Simulation summary

The reaction N-H* + Hf(NMe2)4 → N-Hf(NMe2)3* + HNMe2 (Hf(NMe2)4 = tetrakis(dimethylamido)hafnium) at a full inhibitor layer of acetylacetone (enol) (bound by Hacac + NH2* → C5H7O2* + NH3; 3.4 per nm²), less one molecule per cell, on amorphous Si₃N₄ with 4.3×10¹⁴ cm⁻² NH₂ and 4.3×10¹⁴ cm⁻² NH (1.16 nm² cell, gas at 10 Pa) was studied in transition-state theory on rev-vdW-DF2//r2SCAN+rVV10 (remark: not checked against measurements; its edge-sharing tetrahedra may be unusually reactive; one patch of a glass that a learned potential made; the slab has a lower form; with estimated vibrations), where its log10 of the net rate per site in s⁻¹, ignoring competing reactions (150 °C) equals -24.0, its log10 of the net rate per site in s⁻¹, ignoring competing reactions (250 °C) equals -20.7 and its log10 of the net rate per site in s⁻¹, ignoring competing reactions (350 °C) equals -18.4.